Calculated properties

Pb₃SSe₃Zn (#8) was studied in MACE-MPA-0 (machine-learned potential), where its compression modulus equals 21 GPa.

Co₃Fe₂Ni₂Pd (#65) was studied in EAM (force field), where its compression modulus equals 155 GPa.

Within MACE-MPA-0 (machine-learned potential), dipotassium monoxide (K₂O) (#62) is found to have a compression modulus of 25 GPa.

RbKTiCl6 (I-4) was studied in r2SCAN meta-GGA, where its compression modulus equals 16 GPa.

IrSn4 (P3121) was studied in PET-OMat-S (machine-learned potential), where its compression modulus equals 72 GPa.

Within DFT (PBEsol), ZnY2SnN4 (I-42m) is found to have a compression modulus of 122 GPa.

Within PET-OMAD-S (machine-learned potential), CdCuGaHgS₄ (#82) is found to have a compression modulus of 69 GPa.

CaPdSe2O6 (C2/c) was studied in SevenNet-l3i5 (machine-learned potential), where its compression modulus equals 45 GPa.

Within PET-OMat-S (machine-learned potential), Bi₄Se₃ (#12) is found to have a compression modulus of 17 GPa.

Within MACE-MPA-0 (machine-learned potential), Co₄FeGa₃ (#166) is found to have a compression modulus of 189 GPa.

TaZrInAl (P4mm) was studied in PET-OMAD-S (machine-learned potential), where its compression modulus equals 124 GPa.

Within r2SCAN meta-GGA, LiPtTaZn (#216) is found to have a compression modulus of 173 GPa.